Computed values

DFT-r2SCAN gives Te-site As (As_Te) (site 1 of 2) in Cd5Se3Te2 (Cm) (1 in 6) (remark: doubtful: the moment doesn't fit the electron count, so bands are partly filled on this k-mesh) a total spin moment per cell of 0.555 μB and a maximum site-projected spin moment of 0.100 μB.

rVV10 predicts that Cl substituting for Te in Hf3S3Se2Te (P3m1) (1 in 4) has a density of electronic states g(E) within roughly 0.4 eV on either side of the Fermi level of 0.257 states/eV per atom.

DFT-HSE06 predicts that Sr-site Ru (Ru_Sr) in tetragonal strontium molybdate(VI) (1 in 4) (remark: doubtful) has a theoretical widest band gap in the vicinity of the Fermi level of 2.551 eV.

DFT-r2SCAN predicts that Ge-site Sn (Sn_Ge) in AlAsGeSr2 (P-1) (1 in 6) has a theoretical widest band gap in the vicinity of the Fermi level of 0.344 eV and a theoretical occupied-unoccupied gap of 0.344 eV.

DFT-r2SCAN gives Ru2Co3Cu5 (P-6m2) a length of lattice vector a of 2.578 Å and a lattice parameter c of 20.55 Å.

DFT-PBEsol predicts that a film, in (110) orientation, of CoV (about 10 Å thick, with Fe for the outermost Co) (remark: doubtful) has a density of electronic states g(E) within roughly 0.2 eV on either side of the Fermi level of 1.144 states/eV per atom, a degree of spin polarisation around EF of 51.01 % and a maximum site-projected spin moment of 1.156 μB.

DFT-HSE06 predicts that a film, in (100) orientation, of Au4Cu5Zn (about 13 Å thick (on the ordered crystal's own axes), with Pt for the outermost Au) has an E_vac − EF of 4.8 eV.

DFT (LDA) gives Bi substituting for Te (site 6 of 6) in Cd5Zn2STe6 (P1) (1 in 12) (remark: doubtful) a total spin moment per cell of 0.000 μB and a maximum site-projected spin moment of 0.000 μB.

r2SCAN+rVV10 gives a neutral W vacancy (V_W) (next to 6 Se) in Se2Te4W3 (P-6m2) (36-atom cell) (remark: doubtful: the moment doesn't fit the electron count, so bands are partly filled on this k-mesh) a theoretical occupied-unoccupied gap of 0.000 eV.

DFT-r2SCAN gives Rb2CuAgZn2S4 (C2/m) an average volume per atom of 24 Å3/atom.

PET-MAD-S 1.6 (machine-learned potential) predicts that Lu2PdPtSi2 (Pc) has an average volume per atom of 19 Å3/atom.

DFT (LDA) gives In4La2MgZn3 (C222) a density of electronic states g(E) within roughly 0.4 eV on either side of the Fermi level of 0.344 states/eV per atom.

DFT-PBEsol gives a (101)-oriented surface of CaIrTa (P4/nmm) (15.0 Å film) an E_vac − EF of 3.9 eV.

DFT-PBEsol gives Ru3V (Cmcm) an average volume per atom of 13 Å3/atom.

SOGGA gives a neutral Al vacancy (V_Al) in AlMn5Ta4 (P4/mmm) (40-atom cell, from the pure elements) (remark: doubtful: it includes the strain energy of another functional's geometry) a formation energy of 4.3 eV.

BEEF-vdW gives MgZr5Zn4 (P4/mmm) a density of electronic states g(E) within roughly 0.2 eV on either side of the Fermi level of 0.436 states/eV per atom.

DFT (LDA) gives vanadium-site Co (Co_V) in D022 vanadium trialuminide (1 in 9) a density of electronic states g(E) within roughly 0.4 eV on either side of the Fermi level of 0.328 states/eV per atom.

r2SCAN-L predicts that a neutral B interstitial in MoCrPt14 (P4/mmm) (32-atom cell) has a density of electronic states g(E) within roughly 0.4 eV on either side of the Fermi level of 1.029 states/eV per atom, a degree of spin polarisation around EF of 15.05 %, a total spin moment per cell of 5.594 μB and a maximum site-projected spin moment of 2.887 μB.

DFT-r2SCAN predicts that P substituting for As in CaNi2SiAs (I4mm) (1 in 5) has a density of electronic states g(E) within roughly 0.4 eV on either side of the Fermi level of 0.586 states/eV per atom.

DFT-PBEsol gives the (100) surface of ZrRu2Si2 (I4/mmm) (8.1 Å film) a density of electronic states g(E) within roughly 0.2 eV on either side of the Fermi level of 0.632 states/eV per atom.

DFT-PBEsol gives AlAsGaP (P3m1) an average volume per atom of 22 Å3/atom.

PET-OMat-S (machine-learned potential) gives FeMn11Ni2Pd2Pt4 (I4mm) (remark: doubtful: it relaxed to a cell whose proportions differ from the given one's by over 8%) a bulk modulus B0 of 129 GPa.

r2SCAN+SOC predicts that a neutral Zn vacancy (V_Zn) (site 4 of 4) in Ca3SrZn8 (P3m1) (36-atom cell, from the pure elements) (remark: doubtful: it includes the strain energy of another functional's geometry) has a formation energy of 1.0 eV.

DFT (LDA) predicts that a neutral C vacancy (V_C) (site 1 of 2) in CTaTi (R3m) (24-atom cell, from the pure elements) (remark: doubtful: it includes the strain energy of another functional's geometry) has a formation energy of 2.9 eV.